DFT results

We ran rev-vdW-DF2 on an ordered monolayer of the carboxylic acid C13H26O2 (R-COOH → RCOO* + H*, R = dodecyl, H* on a surface anion) on bare (-111)-oriented monoclinic ZrO2 surface (4.51 molecules per square nanometre, with 2 in the computational cell) (remark: not checked against measurements) and found that its SAM formation energy per molecule vs the unfunctionalized surface and gas-phase precursor (negative if exothermic) is -2.83 eV and its reaction energy per unit area relative to the uncoated surface and gas-phase molecules (negative = favorable) is -12.8 eV/nm².

When the gas-phase dissociative electron attachment e⁻ + GeH3(CF3) → GeH3 + CF3⁻ is calculated with r²SCAN-D4//ωB97X-D3(BJ) (remark: not checked against measurements), the thermodynamic threshold (T = 0 K) is 1.52 eV.

We ran r²SCAN+rVV10 on Ta_4 cluster on 1L-WSe2 (energetically best mounded or standing shape) and found that its minimum intra-cluster Ta-Ta bond length is 2.49 Å, its shortest distance to a surface Se atom is 2.57 Å, its total Bader charge of the cluster is 1.00 e, its net spin magnetisation of the cluster by Hirshfeld partitioning is 0.0 μ_B and its adhesion energy relative to the free cluster frozen in its supported geometry (positive = bound) is 3.03 eV.

We ran HSE06-D3(BJ)//r²SCAN+rVV10 on the reaction [C6H14Si]H* + RuO4 → [C6H14Si]ORuO2(OH)* at a full inhibitor layer of butyl(dimethylamino)dimethylsilane (bound by SiMe2(nBu)(NMe2) + H* → SiC6H15* + C2H7N; 2.1 per nm²), less one molecule per cell, on amorphous SiO2 surface with an OH density of 4.1 nm⁻² (lateral cell area: 1.45 nm²) (remark: not checked against measurements; one patch of a glass that a learned potential made; the slab has a lower form) and found that its transition-state energy relative to the separated reactants is 0.58 eV, its activation energy Ea referenced to the adsorbed state is 1.15 eV and its ΔE, separated reactants → adsorbed products is -1.78 eV.

We ran HSE06 on r²SCAN geometries on a Ga atom (bonded to 4 O at 1.80 to 1.89 Å) (the lower in coupling of 2 such) in a-InGaZnO4 (low density, 5.53 g/cc) (defect-free quenched configuration #5) (remark: such values missed their lab check; a learned potential made the glass) and found that its C_Q (e²qQ/h) of ⁷¹Ga is 21.5 MHz.

We ran r²SCAN + transition-state theory with r²SCAN vibrations on atomic Ca(ads) on the Ca-terminated (010) plane of CrB-type CaSi (unreconstructed, termination with the lowest surface energy) (remark: this method missed its lab check on pure metals' adatoms; uses lower magnetic states in which it wasn't relaxed) and found that its log10 of the single-defect diffusivity in the [001] direction in cm² s⁻¹ at 300 °C is -6.1, its decimal logarithm of the thickness-weighted surface mass diffusivity δD in cm³/s at 100 °C, [001] direction, in the stoichiometric crystal is -36.4, its decimal logarithm of the thickness-weighted surface mass diffusivity δD in cm³/s at 300 °C, [001] direction, in the stoichiometric crystal is -27.0 and its decimal logarithm of the thickness-weighted surface mass diffusivity δD in cm³/s at 400 °C, [001] direction, in the stoichiometric crystal is -24.3.

We ran r²SCAN+rVV10 on magnesium substituted on the hafnium site at the 180° domain wall on (010) in ferroelectric Pca2_1 Hf0.5Zr0.5O2 (Pbca-type DW (tetragonal-mode reversal, no polar-layer shift), alternating (001) cation planes, charge state -2, defect site (0, 0, 0) of the nonpolar parent, 53 Å² of DW per defect) (remark: not checked against measurements; uncorrected for its images' field, which can attract the wall) and found that its binding energy between defect and domain wall, Eb > 0 for attraction is 0.038 eV and its absolute energy difference between the two domains is 0.000 eV.

When Ta at the (11-23)[1-100] symmetric tilt grain boundary in hcp Ru (substituting for Ru, 3.63 solute atoms per nm²) is calculated with LAK + Landauer transport (remark: the same calculation in r2SCAN missed its lab check on pure metals' clean boundaries; may not be converged), the added area-specific resistance vs. the undoped boundary is 0.043 fΩ m², the area-normalized resistance is 0.700 fΩ m², the 1 − T̄ (T̄ = mean electron transmission probability) is 55.0 % and the G/A (Landauer) is 0.7856 ×10¹⁵ S/m².

We ran DFT (r2SCAN) on an In atom (with a share of the trapped electrons; neighbours O at 2.11, 2.17, 2.17, 2.37 and 2.41 Å; nearest metal In at 2.70 Å; 3.04 Å from the defect) at interstitial H (charge -1; as a hydroxyl; nearest metals In at 2.6 Å, In at 2.7 Å, Ga at 2.8 Å, In at 2.8 Å and In at 3.0 Å) in amorphous In-Ga oxide (In:Ga = 1:1) (remark: such values missed their lab check, which had only other elements; a learned potential made the glass; the structure isn't a minimum in HSE06; metals trap two of the electrons, and in HSE06 such forms are almost never as stable as charge +1; includes a lasting rearrangement of the glass; the sign means little, as η is near 1) and found that its QCC C_Q for In-115 is 155 MHz and its asymmetry parameter η of the electric field gradient tensor is 0.95.

We ran HSE06 on r²SCAN geometries on InGaZnO4 (R3m) with Hf on 25% of the In sites (3.1×10²¹ cm⁻³) (crystal with Ga and Zn in separate layers, periodic array of neutral dopants, at the undoped r2SCAN lattice, no spin-orbit coupling) (remark: not checked against measurements) and found that its mean position above Ev of the Hf d level in the conduction band is 5.88 eV, its lower edge of the Hf d level in the conduction band relative to the VBM is 5.54 eV, its upper edge of the Hf d level in the conduction band relative to the VBM is 6.00 eV, its fractional occupation of the Hf d level in the conduction band is 0.0 % and its fraction of the conduction-band Hf d level localized on Hf is 39 %.

We ran DD-PBE0 on oxygen interstitial defect in amorphous In-Ga-Zn oxide of metal composition In:Ga:Zn = 5:1:3 (peroxo site, q = 0 geometry: d(O–Zn) = 1.97 Å, d(O–In) = 2.35 Å, d(O′–In) = 2.11 and 2.16 Å, EF = EC, vs. ½O2) (remark: a learned potential made the glass; not checked against measurements, and a related check on crystals missed; a single hole may be bound too weakly; one site in one model) and found that its charged-state formation energy (q = -1) is 0.49 eV.

When solid Ga(hmds)2(C7H13N)H (C7H13N has SMILES C1CN2CCC1CC2) (molecular solid crystallizing in P-1, primitive cell containing 2 formula units) is calculated with rev-vdW-DF2 (remark: this method missed its lab check on differences between like compounds; this functional's sublimation energies depend on the pseudopotentials), the vibrationless sublimation energy Δ_subE at 0 K is 148.4 kJ/mol, the molar enthalpy of sublimation at T = 298 K, taken as the electronic sublimation energy minus 2RT is 143.4 kJ/mol, the energy required to separate the crystal into isolated molecules frozen at their crystal geometry is 154.6 kJ/mol and the molecular relaxation energy (gas-phase minimum minus isolated molecule at its crystal geometry) is -6.3 kJ/mol.

We ran r²SCAN+rVV10 on r²SCAN geometries on an interstitial Rh atom in a-SiC:H with 42% H (Fermi energy at midgap) (remark: not checked against measurements; the glass is a bond-switching model; no lower charge was tried) and found that its thermodynamically stable charge state is -1 e.

We ran ωB97M-V//ωB97X-D3(BJ) on gaseous RuHF3 (name: trifluorohydridoruthenium) and found that its Ru 4d character of the added electron's orbital in the geometry-optimised anion is 81 %, its Ru 5s character of the added electron's orbital in the geometry-optimised anion is 11 %, its F 2p character of the added electron's orbital in the geometry-optimised anion is 6 % and its root-mean-square orbital radius r_rms of the excess electron (relaxed anion) is 1.2 Å.

When the reaction Ni(cyclo[CCHCHCHCH])(Cp)* → Ni(Cp)* + cyclo[CCHCHCHCH]* on Si-terminated NiSi2(111) is calculated with harmonic transition-state theory on rev-vdW-DF2 (remark: this method missed its lab check on barriers), the decadic logarithm of the forward rate coefficient in s⁻¹ at 200 °C is 9.7, the decadic logarithm of the forward rate coefficient in s⁻¹ at 300 °C is 10.1, the decadic logarithm of the forward rate coefficient in s⁻¹ at 400 °C is 10.4 and the log10 of the reverse rate constant in s⁻¹ at 300 °C, per site at unit coverages is 4.2.

When the reaction Si3H8(g) + H* → SiH3* + Si2H6(g) (exchange with a surface group; the molecule's Si atom gives one of its own H atoms to the leaving group, and takes the surface's) at a surface Si atom on H-terminated Si(001)-(2×1) (2.36 nm² slab cell) is calculated with transition-state theory on rev-vdW-DF2//r²SCAN+rVV10 (remark: not checked against measurements), the log10 k (s⁻¹) for barrier crossing from the adsorbed state, 800 °C is 4.6 and the log10 k (s⁻¹) for barrier crossing from the adsorbed state, 1000 °C is 5.9.

We ran hybrid DFT (HSE06) on the complex formed by a N vacancy defect and substitutional Al on the Si site in sinoite (N2OSi2) (charge +1, spin 1/2, about C1 symmetry, nucleus: Si with 1 O at 1.59 Å and 2 N at 1.69 to 1.70 Å, with the most spin) (remark: this charge is never the stable one; not fully relaxed; the isotropic part lacks core polarization) and found that its A_iso(²⁹Si) is -235 MHz and its anisotropic ²⁹Si hyperfine constant b (A∥ = a + 2b) is -28.2 MHz.

We ran ωB97M-V/C-PCM//B3LYP-D4 with no outer waters on the displacement of one H2O from aqueous [Fe(H2O)6]³⁺ by S2O3²⁻ to form [Fe(S2O3)(H2O)5]⁺ (ligand, in any protonation state: thiosulfate) (remark: the same calculation in ωB97M-V/SMD missed its lab check) and found that its base-10 logarithm of the binding constant K at 25 °C is 26.8.

When the reaction O-H* + HfCl4 → O-HfCl3* + HCl (first ligand exchange) on amorphous Al2O3 with 7.2 OH per nm² (1.11 nm² cell) is calculated with transition-state theory on HSE06-D3(BJ)//r²SCAN+rVV10 (remark: r2SCAN+rVV10 missed its lab check on barriers; one patch of a glass that a learned potential made; other bonds change too; the products lie above the transition state; the saddle may be that of another motion), the log10 k (s⁻¹) for barrier crossing from the adsorbed state, 100 °C is 4.5, the log10 k (s⁻¹) for barrier crossing from the adsorbed state, 200 °C is 6.6, the log10 k (s⁻¹) for barrier crossing from the adsorbed state, 300 °C is 8.1 and the log10 k (s⁻¹) for barrier crossing from the adsorbed state, 400 °C is 9.1.

When the complex formed by a N vacancy defect and substitutional As on the N site in osbornite (NTi) (lowest-energy structure on the migration pathway) is calculated with DFT (PBEsol) (remark: a rival form or path lies close; not checked against measurements), the defect relaxation volume is 14.2 Å^3.

When one CO molecule in amorphous SiBCN network in which 8% of the atoms are hydrogen (simulation cell Si28B24N54C8H10) (site: bottleneck of one cell, ring atoms: 3 Si, 4 B, 1 C, 6 N, center to nearest atom of undisturbed glass: 1.56 Å, closest contact: O–H 1.86 Å) is calculated with r²SCAN+rVV10 (remark: not checked against measurements; the glass is a bond-switching model; for the intact gas, which may also react with the glass), the bottleneck energy of the easiest permeation path through the glass, relative to the permeant in vacuum is 1.69 eV, the percolation barrier for diffusion through the glass, measured from the deepest site is 2.11 eV and the permeation-barrier zero-point correction ΔE_ZPE is 0.07 eV.

We ran harmonic transition-state theory on r²SCAN+rVV10//rev-vdW-DF2 on the reaction CHCCHCHCHC* → CCHCHCHC* + CH* on Ru/Si-terminated CsCl-type RuSi(110) (remark: the same calculation in rev-vdW-DF2 missed its lab check on barriers; the barrier may be too low, as DFT didn't follow the whole path) and found that its decadic logarithm of the forward rate coefficient in s⁻¹ at 200 °C is -2.9, its decadic logarithm of the forward rate coefficient in s⁻¹ at 300 °C is -0.1, its decadic logarithm of the forward rate coefficient in s⁻¹ at 400 °C is 1.9 and its log10 of the reverse rate constant in s⁻¹ at 300 °C, per site at unit coverages is 4.2.

We ran DFT (PBEsol) on rutile TiO2 with 4 Te for Ti in 8 formula units (one quasi-random cell, stress-free, space group P1, the ideal rutile cell's axes a ≤ b) (remark: the same calculation in r2SCAN+rVV10 missed its lab check; functionals give different forms of the rutile cell; the cell is polar, so this may be a frozen ferroelectric's response; undoped rutile TiO2 comes out much too soft) and found that its soft-mode frequency ωs in the a direction is 202 cm^-1, its frequency of the b-polarised soft phonon is 197 cm^-1, its soft-mode wavenumber along c is 202 cm^-1, its soft-mode dielectric strength normalised to the sum over all polar phonons (E ∥ a) is 0.07, its Δε_soft/ε_ion along b is 0.14 and its Δε_soft/ε_ion along c is 0.13.

When the reaction Rh(C2H4)2(Cp)* → Rh(C2H4)(Cp)* + C2H4* on Rh(111) precovered with 10.2 O per nm² (simulation cell of 1.57 nm² in the surface plane) is calculated with optB88-vdW//rev-vdW-DF2 (remark: the same calculation in rev-vdW-DF2 missed its lab check on clean surfaces' barriers; any barrier to entering the layer is left out), the Ea,app (from the gas-phase reactant) is -1.06 eV.